Calculations on SiH2I2 adsorbed on β-Si3N4(0001) with 6.0 NH2 and 6.0 NH per nm² (coverage 0.67 per nm², intact) with RPBE-D3//r2SCAN+rVV10 (remark: not checked against measurements) yield an adsorption energy, negative when adsorption is favourable of -0.65 eV.

With r2SCAN on r2SCAN+rVV10 geometries, we obtain for a surface O atom (bonded to 3 Hf, and to Hf of the adsorbate; 1.2 Å below the adsorbate-free surface's top heavy atom) beside the adsorbed product of the step O-Hf(NEtMe)3* + O3 → O-Hf(NEtMe)2(NMeCHMe-OOOH)* (earlier: Hf(NEtMe)4 binds at O-H and loses NEtMe as HNEtMe) on hydroxylated monoclinic HfO2 (-111) facet with 2.3 terminal OH and 2.3 μ-OH groups per nm² (at a coverage of 0.76/nm²) (remark: the product may have lower forms) an O Bader charge (ground state) of -1.37 e and a Bader charge on O in the core-hole state, including the charge of the hole of -0.84 e.

With ωB97M-V//ωB97X-D3(BJ), we obtain for the gas-phase dissociative ionization e⁻ + MoCl4(OMe) → MoCl3(OMe) + Cl⁺ + 2 e⁻ (remark: not checked against measurements) a thermochemical reaction threshold ΔE(0 K) of 15.22 eV.

Calculations on gaseous SiHF2 (name: difluorosilyl radical) with ωB97M-V//ωB97X-D3(BJ) (remark: not checked against measurements) yield a vertical ionisation energy (VIE) of 9.51 eV, a VEA of 1.15 eV and a VDE (anion) of 2.32 eV.